According to r²SCAN+rVV10, a free-standing Hf$_{0.5}$Zr$_{0.5}$O$_{2}$ slab (parent phase: tetragonal P42/nmc, orientation: (101), cation layers: 5) (indexed with a = 3.6 Å, b = 3.6 Å, c = 5.2 Å, alternating Hf/Zr layers, coverage of 6 H$_{2}$O per 45 Å² surface cell on each side) (remark: not checked against measurements; some molecules are loosely bound and turn easily; sensitive to the arrangement of H) has an effective coordination number CN_eff for cation plane 1, starting from the termination with the higher vacuum level of 6.0, an effective coordination number CN_eff for cation plane 2, starting from the termination with the higher vacuum level of 6.5, an effective coordination number CN_eff for cation plane 3, starting from the termination with the higher vacuum level of 6.6, an effective coordination number CN_eff for cation plane 4, starting from the termination with the higher vacuum level of 6.6 and an effective coordination number CN_eff for cation plane 5, starting from the termination with the higher vacuum level of 6.0.
According to r²SCAN+rVV10, a vacuum-separated HfO$_{2}$ (001) slab containing 6 cation planes and constructed from the non-centrosymmetric orthorhombic structure (space group Pca2_1) (polar direction c, O exchanged for NH at a coverage of 1 per 26 Å² per face, face signs follow the as-cut polarization) (remark: not checked against measurements; the film left that phase as it relaxed, and what it became depends on the search) has an effective coordination number (ECN) in cation layer 1, counting from the positively polarised face of 4.9, an effective coordination number (ECN) in cation layer 2, counting from the positively polarised face of 6.4, an effective coordination number (ECN) in cation layer 3, counting from the positively polarised face of 6.6, an effective coordination number (ECN) in cation layer 4, counting from the positively polarised face of 6.6, an effective coordination number (ECN) in cation layer 5, counting from the positively polarised face of 6.4 and an effective coordination number (ECN) in cation layer 6, counting from the positively polarised face of 4.9.
At the r²SCAN+rVV10 level, a vacuum-separated ZrO$_{2}$ (110) slab containing 6 cation planes and constructed from the non-centrosymmetric orthorhombic structure (space group Pca2_1) (polar axis along c, clean surfaces) (remark: not checked against measurements) shows an effective coordination number (ECN) in cation layer 1 from the surface, top and bottom averaged of 5.3, an effective coordination number (ECN) in cation layer 2 from the surface, top and bottom averaged of 6.6 and an effective coordination number (ECN) in cation layer 3 from the surface, top and bottom averaged of 6.8.